zinc blende Si<sub>0.5</sub>Ge<sub>0.5</sub>, B–Sb complex (BGe–SbSi), chemically ordered alloy, most stable configuration at every charge state / r²SCAN (remark: not checked against measurements) / relaxation volume of the defect with charge 0 -8.0 Å³ / slope of the defect formation energy versus biaxial strain in the (001) plane (tensile positive) for charge state 0 55 meV/% / lowest slope of formation energy vs. tensile strain among defect orientations, uniaxial stress along [110], charge 0 20 meV/% / maximum ∂E<sub>form</sub>/∂ε over orientations, uniaxial tension along [110] with lateral relaxation, charge state 0 33 meV/%
Si(100)-2×1 surface saturated with H–Si–Si–OH dimers, all oriented the same way within a row, surface Si atom (bonded to H and 2 Si, and to C of the adsorbate; 1.4 Å below the adsorbate-free surface's top heavy atom) beside reacted HCOOH (inserted into a surface Si-Si bond), coverage 0.85 × 10¹⁴ cm⁻² / HSE06 ΔSCF on r2SCAN+rVV10 geometries (remark: other products may be lower) / Si 2p3/2 core-electron binding energy (CEBE) from the adsorbate-free substrate's vacuum level on a scale anchored to one measured line 104.13 eV / binding energy offset of the silicon 2p3/2 photoemission peak from the substrate's own peak 0.45 eV